DFT results

| crystal | space group | method | remark | E − E(P4/nmm) [meV per atom] |
|---|---|---|---|---|
| LaSF | P63/mmc | LDA (VWN) | doubtful: it includes the strain energy of another functional's geometry | 30.63 |